First-principles data

With GGA-PBEsol, we obtain for YAuNi [Imma] an electronic density of states near the Fermi level (within about 0.2 eV) of 0.606 states/eV per atom, a polycrystalline shear modulus in the Voigt-Reuss-Hill approximation of 50.51 GPa, a Hill-averaged Young's modulus of 134.2 GPa, a direction-averaged ω_p of 3.704 eV, a product of resistivity and electron mean free path, averaged over directions of 14.44 10⁻¹⁶ Ω m² and a ν (Hill average) of 0.329.
Calculations on Hf2Sn [No. 65] (biaxially strained by +2% in the (100) plane, cell otherwise fixed) with DFT-LDA yield an electronic density of states near the Fermi level (within about 0.2 eV) of 0.678 states/eV per atom, a strain energy of 13.72 meV per atom and a mean biaxial stress (tension positive) of 5.050 GPa.
Calculations on Sc2B3C [Imm2] with r²SCAN yield an electronic density of states near the Fermi level (within about 0.2 eV) of 0.212 states/eV per atom.
Calculations on W2Ta [No. 63] (keeping the W2Mo lattice) with GGA-PBEsol yield an electronic density of states near the Fermi level (within about 0.2 eV) of 0.379 states/eV per atom.
With GGA-PBEsol, we obtain for FeGaSi [F-43m] (on the lattice of FeGaGe) an electronic density of states near the Fermi level (within about 0.2 eV) of 0.842 states/eV per atom, a Fermi-surface average of v_F of 4.148 10⁵ m/s and a highest spin magnetic moment among all atomic sites of 0.000 μ_B.
Calculations on C49 hafnium disilicide (under 16 GPa) with r2SCAN+SOC yield an electronic density of states near the Fermi level (within about 0.2 eV) of 0.167 states/eV per atom.
With GGA-PBEsol, we obtain for tetragonal rutile vanadium dioxide an electronic density of states near the Fermi level (within about 0.2 eV) of 0.502 states/eV per atom, a spin polarization near the Fermi level of 81.86 % and a highest spin magnetic moment among all atomic sites of 0.860 μ_B.
With rev-vdW-DF2, we obtain for CaAu3SnGe [No. 187] an electronic density of states near the Fermi level (within about 0.2 eV) of 0.479 states/eV per atom.